Computed values

formula; symmetry; functional; result
NaW2O6; Cmcm, no. 63; r2SCAN+U; formation energy from the elements -2.13 eV atom⁻¹
MnFe2Co3; Cmmm; r2SCAN meta-GGA; average volume per atom 11.5 Å³ per atom
CoMn2F6; P-31m, no. 162; r2SCAN+U; formation energy from the elements -2.71 eV atom⁻¹
Eu3Pt7B2; R-3m, no. 166; DFT (PBE); K0 141 GPa
Mg2BeN2; P2_1/c, no. 14; HSE06 hybrid DFT; calculated bandgap energy 4.09 eV
OH2SCl4; P1, no. 1; r2SCAN+D3; formation energy from the elements -0.56 eV atom⁻¹
La2CrOI6; P21/m; r2SCAN+U; calculated direct gap Eg^dir 0.92 eV
Li8Sb2O9; P-1, no. 2; r2SCAN meta-GGA; average volume per atom 9.4 Å³ per atom